Simulation summary

Crystal  Space group  Case  Theory  Remark  Result
Zr7Hf2  P-62m  niobium-on-zirconium substitution (11-fold site), substituted fraction x = 1/21  PBEsol+DMFT  -  largest local d moment surviving at long times in the paramagnet 0.130 μ_B; instantaneous d-shell moment (maximum over sites) 1.787 μ_B
Pt3NaO4  Pm-3n  phosphorus-on-oxygen substitution, substituted fraction x = 1/16  GGA-PBEsol  -  electronic DOS in a window of about ±0.4 eV centered on the Fermi energy 0.293 states/eV per atom
KNa3Ag2SbBi  Pm  -  HSE06 hybrid DFT  -  volume per atom 29.5 Å³ per atom
La3Cu3Bi4  I-43d  Sb substituting for Bi, 1 in 16  r2SCAN meta-GGA  -  substitutional energy -0.46 eV
Nb2TaSiC4  P3m1  -  DFT-LDA  -  electronic DOS in a window of about ±0.4 eV centered on the Fermi energy 0.421 states/eV per atom
Al2Fe3Si3  P-1  tungsten-on-iron substitution (8-fold site), substituted fraction x = 1/12  r2SCAN+rVV10  -  substitutional energy 0.88 eV
InFe2Ti(110)  P4/mmm  t_film = 8.5 Å  GGA-PBEsol  doubtful  γ_surf 1.67 J/m2
SnSb2Te4  R-3m  scandium-on-antimony substitution, substituted fraction x = 1/8  r2SCAN meta-GGA  doubtful: it includes the strain energy of another functional's geometry  substitutional energy -3.22 eV
TaWIr6  P-6m2  -  DFT-LDA  -  electronic DOS in a window of about ±0.4 eV centered on the Fermi energy 0.458 states/eV per atom
Zr5Ge4  P63/mcm  tantalum-on-zirconium substitution (7-fold site), substituted fraction x = 1/20  r2SCAN meta-GGA  -  substitutional energy 1.23 eV
Ti3B2  P4/mbm  vanadium-on-titanium substitution (12-fold site), substituted fraction x = 1/18  DFT-LDA  doubtful: it includes the strain energy of another functional's geometry  substitutional energy -0.18 eV
Bi3Ba7O2  I4/mmm  tungsten-on-bismuth substitution (9-fold site), substituted fraction x = 1/6  GGA-PBEsol  -  substitutional energy 7.26 eV
Al3Pt2  P-3m1  cobalt-on-aluminum substitution (6-fold site), substituted fraction x = 1/18  r2SCAN meta-GGA  -  unit-cell edge length a 4.202 Å; lattice parameter c 5.201 Å; average bond length at the dopant site (6 nearest neighbors) 2.582 Å; volumetric strain based on volume per atom -0.165 %
ordered SrS0.25Se0.75  P2/c  -  HSE06 hybrid DFT  -  calculated Eg (direct) 3.145 eV
NiSn2  Pnma  -  OFR2  doubtful: it includes the strain energy of another functional's geometry  ΔHf -0.11 eV/atom
Al2Cu4Y(101)  I4/mmm  t_film = 11.9 Å  GGA-PBEsol  -  electronic DOS in a window of about ±0.2 eV centered on the Fermi energy 0.343 states/eV per atom
Cd2Ag4SiGeS4Se4  Amm2  -  DFT-LDA  doubtful: it includes the strain energy of another functional's geometry  Ag2CdSiS2Se2–Ag2CdGeS2Se2 mixing energy (Fmm2 endmembers as reference) 0.810 meV atom⁻¹
Zn2Ba2PAsO  Cm  -  r2SCAN meta-GGA  -  unit-cell edge length a 12.14 Å; unit-cell edge length b 4.077 Å; lattice parameter c 7.426 Å
Co3Ru3Ta2  P-4m2  iridium-on-cobalt substitution (next to 4 Co, 4 Ru and 4 Ta), substituted fraction x = 1/12  GGA-PBEsol  -  electronic DOS in a window of about ±0.4 eV centered on the Fermi energy 1.071 states/eV per atom
NiMgO2  Pmmm  copper-on-nickel substitution, substituted fraction x = 1/8  r2SCAN meta-GGA  -  unit-cell edge length a 2.966 Å; unit-cell edge length b 2.969 Å; lattice parameter c 4.149 Å; average bond length at the dopant site (6 nearest neighbors) 2.112 Å; volumetric strain based on volume per atom 0.283 %
Pb2CsF5  I4/mmm  sulfur-on-fluorine substitution (4-fold site), substituted fraction x = 1/20  HSE06 hybrid DFT  -  calculated largest spacing between adjacent energy levels near the Fermi level 2.694 eV; calculated HOMO-LUMO energy gap ΔEHL 0.000 eV
Al9Ag2Ca3  C2/m  neutral nitrogen in an interstitial position, 28-atom host supercell  r2SCAN meta-GGA  -  electronic DOS in a window of about ±0.4 eV centered on the Fermi energy 0.244 states/eV per atom
Sr6Zn5Al  Cmmm  (010) surface, 16.2 Å film  r2SCAN+D3(BJ)-ATM  -  electronic DOS in a window of about ±0.2 eV centered on the Fermi energy 0.796 states/eV per atom
GaAlAs2  P1  neutral Kr interstitial, 24-atom cell  GGA-PBEsol  -  largest host-atom relaxation distance 1.519 Å